Calculated properties

P substituting for C, plus added H, near the SiO2/4H-SiC(11-20) interface (2.1 Å into the 4H-SiC from interface 1) was studied in hybrid DFT (HSE06) (remark: one site in one model; this method missed its lab check), where its isotropic C-13 hyperfine coupling of the atom with the most spin (charge state -1) equals 53.2 MHz.